Computed values

compound  space group  theory  result
ordered PtSe1.5S0.5  No. 10  r2SCAN+D3(BJ)  frequency of the highest optical mode at Γ in the computed cell 326.5 1/cm; mixing enthalpy with respect to R-3m PtS2 and R-3m PtSe2 4.402 meV atom⁻¹
K2CaCdBiSb  No. 24  hybrid DFT (HSE06)  frequency of the highest optical mode at Γ in the computed cell 203.1 1/cm; mixing enthalpy with respect to P-4m2 K2CaCdSb2 and P-4m2 K2CaCdBi2 1.250 meV atom⁻¹